With r2SCAN+U, we obtain for SrMnB2O6 (space group R-3, no. 148) (T/K = 300) a lattice thermal conductivity within one 100 nm grain (a) of 7.3 W/(m K), a lattice thermal conductivity within one 100 nm grain (b) of 7.3 W/(m K) and a lattice thermal conductivity within one 100 nm grain (c) of 3.3 W/(m K).

With r²SCAN, we obtain for omeiite (OsAs2) (space group Pnnm, no. 58) (T/K = 600) a lattice thermal conductivity within one 100 nm grain (a) of 8.4 W/(m K), a lattice thermal conductivity within one 100 nm grain (b) of 9.6 W/(m K) and a lattice thermal conductivity within one 100 nm grain (c) of 10 W/(m K).

Calculations on hexagonal AmI3 (T/K = 300) with r2SCAN+rVV10 yield a lattice thermal conductivity within one 100 nm grain (a) of 0.31 W/(m K), a lattice thermal conductivity within one 100 nm grain (b) of 0.31 W/(m K) and a lattice thermal conductivity within one 100 nm grain (c) of 0.20 W/(m K).

Calculations on MgB4O7 (space group Cmcm, no. 63) (T/K = 600) with r²SCAN yield a lattice thermal conductivity within one 100 nm grain (a) of 9.5 W/(m K), a lattice thermal conductivity within one 100 nm grain (b) of 9.1 W/(m K) and a lattice thermal conductivity within one 100 nm grain (c) of 13 W/(m K).

Calculations on La2Fe2S5 (space group Cmc21) (at 300 K) with r²SCAN yield a lattice thermal conductivity within one 100 nm grain (a) of 0.87 W/(m K), a lattice thermal conductivity within one 100 nm grain (b) of 0.70 W/(m K) and a lattice thermal conductivity within one 100 nm grain (c) of 0.63 W/(m K).

Calculations on TiMg4N4 (space group P-1, no. 2) (T/K = 300) with r²SCAN yield a lattice thermal conductivity within one 100 nm grain (a) of 8.1 W/(m K), a lattice thermal conductivity within one 100 nm grain (b) of 8.5 W/(m K) and a lattice thermal conductivity within one 100 nm grain (c) of 7.7 W/(m K).

Calculations on ordered AgIn0.5Ga0.5O2 (space group P-3m1, no. 164) (T/K = 600) with r²SCAN yield a lattice thermal conductivity within one 100 nm grain (a) of 4.2 W/(m K), a lattice thermal conductivity within one 100 nm grain (b) of 4.2 W/(m K) and a lattice thermal conductivity within one 100 nm grain (c) of 5.2 W/(m K).

Calculations on VAlY3S7 (space group P63, no. 173) (T/K = 600) with r²SCAN yield a lattice thermal conductivity within one 100 nm grain (a) of 0.85 W/(m K), a lattice thermal conductivity within one 100 nm grain (b) of 0.85 W/(m K) and a lattice thermal conductivity within one 100 nm grain (c) of 1.4 W/(m K).

With r²SCAN, we obtain for CuLa4O7 (space group C2/m, no. 12) (T/K = 600) a lattice thermal conductivity within one 100 nm grain (a) of 2.0 W/(m K), a lattice thermal conductivity within one 100 nm grain (b) of 2.0 W/(m K) and a lattice thermal conductivity within one 100 nm grain (c) of 1.7 W/(m K).

Calculations on LaMn2O5 (space group Pbam) (at 600 K) with r2SCAN+U yield a lattice thermal conductivity within one 100 nm grain (a) of 2.7 W/(m K), a lattice thermal conductivity within one 100 nm grain (b) of 4.0 W/(m K) and a lattice thermal conductivity within one 100 nm grain (c) of 4.5 W/(m K).

Calculations on inverse spinel Co2CuO4 (space group Imma, no. 74) (T/K = 300) with r2SCAN+U yield a lattice thermal conductivity within one 100 nm grain (a) of 19 W/(m K), a lattice thermal conductivity within one 100 nm grain (b) of 16 W/(m K) and a lattice thermal conductivity within one 100 nm grain (c) of 16 W/(m K).

Calculations on Zr6Ba2BCl17 (space group I4/m, no. 87) (T/K = 600) with r2SCAN+rVV10 yield a lattice thermal conductivity within one 100 nm grain (a) of 0.37 W/(m K), a lattice thermal conductivity within one 100 nm grain (b) of 0.37 W/(m K) and a lattice thermal conductivity within one 100 nm grain (c) of 0.48 W/(m K).

With r²SCAN, we obtain for ordered Ba0.5Sr1.5Sn (space group Pmc21, no. 26) (T/K = 600) a lattice thermal conductivity within one 100 nm grain (a) of 0.44 W/(m K), a lattice thermal conductivity within one 100 nm grain (b) of 0.46 W/(m K) and a lattice thermal conductivity within one 100 nm grain (c) of 0.43 W/(m K).

Calculations on AgLaSrS3 (space group P21/m, no. 11) (T/K = 300) with r2SCAN+rVV10 yield a lattice thermal conductivity within one 100 nm grain (a) of 0.88 W/(m K), a lattice thermal conductivity within one 100 nm grain (b) of 1.2 W/(m K) and a lattice thermal conductivity within one 100 nm grain (c) of 0.80 W/(m K).

Calculations on In2ScBiO6 (space group R3, no. 146) (T/K = 300) with r²SCAN yield a lattice thermal conductivity within one 100 nm grain (a) of 2.7 W/(m K), a lattice thermal conductivity within one 100 nm grain (b) of 2.7 W/(m K) and a lattice thermal conductivity within one 100 nm grain (c) of 2.5 W/(m K).

Calculations on NaInS2 (space group R-3m) (at 300 K) with r²SCAN yield a lattice thermal conductivity within one 100 nm grain (a) of 2.7 W/(m K), a lattice thermal conductivity within one 100 nm grain (b) of 2.7 W/(m K) and a lattice thermal conductivity within one 100 nm grain (c) of 1.1 W/(m K).